Simulation summary

Within LAK ΔSCF on r2SCAN geometries, a Ga atom (neighbours O at 1.95, 1.96, 1.98 and 1.99 Å; H at 1.72 Å; nearest metal Ga at 3.00 Å; 1.72 Å from the defect) at an O vacancy holding one H (charge +1; as H on metal; the missing O was bonded to 3 Ga; nearest metals Ga at 1.9 Å, Ga at 2.1 Å, Ga at 2.3 Å, In at 3.0 Å and Ga at 3.4 Å) in non-crystalline In-Ga oxide of metal composition In:Ga = 1:5 (remark: not checked against measurements; a learned potential made the glass; without the cell's charged background, about 0.2 eV higher per unit of positive charge) is found to have a Ga 2p core-level binding energy shift relative to the Ga average in the defect-free film of 0.53 eV.
An O atom (bonded to 4 In; 2.54 Å from the defect) at an O vacancy holding two H (charge +2; as one H on metal and a hydroxyl; the missing O was bonded to 3 In and 1 Zn; nearest metals Zn at 1.9 Å, In at 2.2 Å, In at 2.2 Å, In at 2.7 Å and Zn at 3.3 Å) in non-crystalline In-Zn oxide of metal composition In:Zn = 1:1 was studied in LAK on r2SCAN geometries (remark: such values missed their lab check; a learned potential made the glass; the structure isn't a minimum in HSE06), where its ¹⁷O quadrupolar coupling constant C_Q equals 2.22 MHz.
wurtzite GaN doped with Ge (18.8% of cation sites), charge-compensated by cation vacancies (6.25% of cation sites) (fully relaxed, single Ga36Ge9N48 SQS) was studied in r2SCAN+rVV10, where its mean BEC of Ga perpendicular to c equals 2.66 e, its mean Z*zz of Ga (z ∥ c) equals 2.80 e, its mean BEC of Ge perpendicular to c equals 3.14 e, its mean Z*zz of Ge (z ∥ c) equals 3.22 e, its mean BEC of N perpendicular to c equals -2.58 e and its mean Z*zz of N (z ∥ c) equals -2.70 e.
Within ωB97M-V//ωB97X-D3(BJ), the dissociation of rearranged LaH3⁺ into LaH2 and H⁺ in the gas phase (remark: not checked against measurements) is found to have a fragmentation energy at 0 K of 9.86 eV.
A Zn atom (bonded to 4 O; 3.02 Å from the defect) at interstitial H (charge -1; as a hydroxyl; nearest metals Zn at 2.5 Å, Zn at 2.6 Å, In at 2.7 Å, Ga at 3.0 Å and Zn at 3.0 Å) in amorphous multicomponent oxide with In, Ga and Zn cations in a mole ratio of 1:3:6 was studied in DFT (r2SCAN) (remark: such values missed their lab check; a learned potential made the glass; it may ionize in a larger cell; metals trap two of the electrons, and in HSE06 such forms are almost never as stable as charge +1; includes a lasting rearrangement of the glass; the sign means little, as η is near 1), where its zinc-67 quadrupolar coupling C_Q equals 19.7 MHz and its electric field gradient asymmetry parameter equals 0.93.
polar Pca2₁ HfO2 with cation-site fractions of 6.25% Lu and 6.25% Ta (fully relaxed, single Hf28Lu2Ta2O64 SQS) was studied in DFT (PBEsol) (remark: not checked against measurements), where its cell parameter a equals 5.231 Å, its b-axis lattice constant equals 5.022 Å and its cell parameter c equals 5.047 Å.
Within rev-vdW-DF2//r2SCAN+rVV10, the reaction RuCl2* + CO(g) → RuCl2(CO)* at the added Ru atom (originally bonded to 3 Ru) on Ru(0001) surface with an adatom (simulation cell with a 1.57 nm² cross-section parallel to the surface) (remark: not checked against measurements; a state may be metastable; its electronic state is in doubt) is found to have a reaction energy for uptake of the ligand of -1.64 eV.
Bis(ethylcyclopentadienyl)ruthenium adsorbed on a full inhibitor layer of pivalic acid (bound by tBuCOOH → C5H9O2* + ½ H2; 3.4 per nm²) on clean (111) surface of copper (at a gas pressure of 10 Pa, in a 1.48 nm² simulation cell) was studied in transition-state theory on rev-vdW-DF2//r2SCAN+rVV10 (remark: not checked against measurements; with estimated vibrations), where its log10 of the equilibrium fractional coverage by the intact molecule at 250 °C, ignoring reactions equals -10.4.
nitrogen incorporated in place of oxygen in the amorphous InGaZnO4 network (O site originally coordinated by Ga (1.89 Å), Zn (2.02 Å) and In (2.18 Å), EF at the CBM, referenced to ½N2 and ½O2) was studied in HISS (remark: a learned potential made the glass; not checked against measurements, and a related check on crystals missed; one site in one model), where its charged-state formation energy (q = +1) equals 6.43 eV and its charged-state formation energy (q = -1) equals 3.39 eV.
Within binary-encounter-Bethe (BEB) theory on Hartree-Fock orbitals with an ωB97M-V threshold, gaseous BiH (name: bismuth monohydride) (remark: not checked against measurements) is found to have a total electron impact ionisation cross-section at 70 eV of 5.88 Å², a total electron impact ionisation cross-section at 100 eV of 5.17 Å², a total electron impact ionisation cross-section at 200 eV of 3.57 Å², a total electron impact ionisation cross-section at 500 eV of 1.89 Å² and a total electron impact ionisation cross-section at 1000 eV of 1.10 Å².
One H2O molecule in Si46N32C26H28 model of a-SiCN:H at 21 at% H (static geometry at the minimum-energy site of one simulation cell, centre 2.06 Å from the closest atom of the guest-free glass, closest contact H···N = 1.80 Å) was studied in r2SCAN+rVV10 (remark: the glass is a bond-switching model; for the intact gas, which may also react with the glass), where its ω_harm of the guest (7th highest mode, fixed host) equals 190 cm^-1, its ω_harm of the guest (8th highest mode, fixed host) equals 150 cm^-1 and its ω_harm of the guest (9th highest mode, fixed host) equals 110 cm^-1.
A C atom (bonded to O and 2 C, and to Rh of the surface; C-O 1.40 Å, C-C 1.44 to 1.50 Å, C-surface Rh 2.12 Å) of intact adsorbed acetylacetone (enol) on pristine rhodium (111) substrate (coverage = 1.01/nm2) was studied in RPBE ΔSCF on r2SCAN+rVV10 geometries (remark: its lab check passed, but had no case like this), where its C 1s core-level binding energy (CLBE, Fermi-level reference, aligned to one measured peak) equals 285.69 eV.
Si–C acid hydrolysis by H3O⁺(aq) in SiC or SiCO modeled as a Si(CH2SiH3)F2-CH2SiH3 cluster (microsolvated by 3 additional H2O, c(etchant) = 1 mol/L, direct path without an adduct) was studied in r2SCAN-D4/SMD//B3LYP-D4 (remark: this method missed its lab check; probably too high, as the hydronium must stay beside the bond), where its Gibbs free energy of activation ΔG‡ at 25 °C for the greatest climb from the reactants or any previously reached minimum equals 192.4 kJ/mol and its log10(k_Eyring/s⁻¹) per bond at 25 °C with 1 mol/L etchant equals -20.9.
Within ωB97M-V//ωB97X-D3(BJ), the gas-phase dissociative electron attachment e⁻ + WCp(CO) → W(CO) + Cp⁻ (remark: not checked against measurements; a ground state's spin is unsure) is found to have a thermochemical threshold at 0 K of 2.94 eV.
Within RPBE on r2SCAN geometries, germanium diffusion by exchange with a vacancy in Ti2N (P4_2/mnm) (substitutional on the Ti site, paired with V_Ti) (remark: not checked against measurements; the host rearranges differently round the pair and the lone vacancy) is found to have a binding energy of the solute–vacancy pair (positive values mean binding) of 1.24 eV.
An O atom (bonded to 3 In; 3.06 Å from the defect) at interstitial H (charge -1; as H on metal; nearest metals In at 1.8 Å, In at 1.9 Å, Ga at 2.8 Å, Ga at 3.0 Å and Ga at 3.7 Å) in non-crystalline In-Ga oxide of metal composition In:Ga = 3:1 was studied in DFT (r2SCAN) (remark: not checked against measurements; a learned potential made the glass; usually not the lowest form at this charge; without the cell's charged background, about 0.2 eV higher per unit of positive charge; with the core hole its sign may differ), where its initial-state contribution to the O 1s binding energy shift from the average over O atoms in the defect-free film equals -0.47 eV and its O 1s binding energy shift in the initial-state approximation, relative to the same atom without the defect equals -0.20 eV.
Within r2SCAN-D4//PBE0-D3(BJ), the gas-phase reaction Ta((CH3)3CN)(N(CH3)2)3 → Ta((CH3)3CN)(CH3NCH2)(N(CH3)2) + HN(CH3)2 (remark: not checked against measurements) is found to have a reaction enthalpy ΔrH at T = 298 K of 265.9 kJ/mol.
B20 AlPt (no grain boundaries, completely diffuse surface scattering, orientation average) was studied in r2SCAN + a Boltzmann size-effect model (remark: not checked against measurements; its bulk resistivity comes from a calculation that missed its lab check; leaves out conduction by topological surface states), where its ρ(295 K) of a square wire, w = h = 5 nm equals 96.8 micro-ohm cm, its ρ(295 K) of a square wire, w = h = 10 nm equals 60.0 micro-ohm cm, its ρ(295 K) of a square wire, w = h = 20 nm equals 41.0 micro-ohm cm and its ρ(295 K) of a square wire, w = h = 50 nm equals 29.5 micro-ohm cm.
Within scalar-relativistic LDA, a two-atom system of uncharged O and Ga in free space (zero of energy at infinitely separated atoms, lowest electronic state obtained) (remark: not checked against measurements) is found to have an interaction potential at an internuclear distance of 0.4 Å of 950.3 eV, an interaction potential at an internuclear distance of 0.45 Å of 666.8 eV, an interaction potential at an internuclear distance of 0.5 Å of 478.9 eV, an interaction potential at an internuclear distance of 0.6 Å of 262.8 eV, an interaction potential at an internuclear distance of 0.7 Å of 153.3 eV and an interaction potential at an internuclear distance of 0.8 Å of 91.47 eV.
Within PW6B95-D3(BJ)//ωB97X-D3(BJ), the gas-phase reaction Ru(C2H5)Cp(CO)2 + HOSiH2OSiH2OH → Ru(OSiH2OSiH2OH)Cp(CO)2 + C2H6 (second reactant: a molecular model of a pair of neighbouring silanols; surface modeled: silica) (remark: not checked against measurements; a proton relay through the neighboring OH wasn't searched, and can be far lower; a lower saddle may exist) is found to have a TS enthalpy at 298 K relative to separated reactants (singlet pathway, step 1 of 2) of 116.8 kJ/mol.
CHCCH* on Ni/Si-terminated NiSi(111) was studied in rev-vdW-DF2, where its minimum adsorbate–surface C–Si distance equals 1.90 Å, its minimum adsorbate–surface C–Ni distance equals 2.06 Å, its longest C-H bond length in the adsorbate equals 1.10 Å and its longest carbon-carbon bond length in the adsorbate equals 1.50 Å.
Within DFT (PBEsol), perovskite-phase BaTiO3 with Zr occupying 4 of the Ti sites in 8 formula units (one quasi-random cell, stress-free, space group Cc, pseudocubic axes a ≤ b ≤ c, single domain at 0 K and fixed strain) (remark: the same calculation in r2SCAN+rVV10 missed its lab check; the cell is polar, so this may be a frozen ferroelectric's response) is found to have a static relative permittivity εr (lowest principal value) of 73.7, an intermediate principal static relative permittivity of 86.3 and a largest eigenvalue of the static dielectric tensor of 95.3.
the gas-phase reaction [PbMe2]2 → 2 PbMe2 was studied in a collision-limit estimate on PBE0-D3(BJ) (remark: not checked against measurements), where its log10(k∞,max/s⁻¹) at 200 °C equals 11.1, its log10(k∞,max/s⁻¹) at 300 °C equals 12.3 and its log10(k∞,max/s⁻¹) at 400 °C equals 13.1.
An In atom (bonded to 6 O; 3.62 Å from the defect) at interstitial H (charge -1; as H on metal; nearest metals In at 1.8 Å, In at 2.3 Å, Zn at 2.4 Å, Zn at 3.0 Å and Zn at 3.1 Å) in amorphous multicomponent oxide with In, Ga and Zn cations in a mole ratio of 2:1:1 was studied in LAK on r2SCAN geometries (remark: such values missed their lab check, which had only other elements; a learned potential made the glass; usually not the lowest form at this charge; the sign means little, as η is near 1), where its ¹¹⁵In quadrupolar coupling constant C_Q equals 187 MHz.